Computed values

Q: What does HSE06 on r²SCAN+rVV10 geometries give for halite-structured Al0.67Sc0.33N with a cation-site Be occupancy of 8.33% and an anion-site O occupancy of 8.33% (fully relaxed, single Al28Sc16Be4N44O4 SQS) (remark: not checked against measurements)?
A: The highest filled level relative to the wurtzite phase's (aligned at the anions) is 0.76 eV and the lowest empty level relative to the wurtzite phase's (aligned at the anions) is -0.72 eV.

Q: What does HSE06 on r²SCAN+rVV10 geometries give for zinc blende GaN co-doped with 8.33% Mg and 4.17% Nb on the cation sites (fully relaxed, single Ga42Mg4Nb2N48 SQS) (remark: not checked against measurements)?
A: The highest filled level relative to the wurtzite phase's (aligned at the anions) is 0.37 eV and the lowest empty level relative to the wurtzite phase's (aligned at the anions) is -0.27 eV.